DFT results

Q: What does SG4 give for LuN2Y (space group P-3m1, No. 164)?
A: The formation energy is -1.80 eV/atom.